DFT results

[MACE-MPA-0 (machine-learned potential)] LiCd (P4/mmm) (remark: doubtful: the cell and its end members may not have kept one structure): ΔH_mix from the Fm3̄m end members Li and Cd = -266.2 meV per atom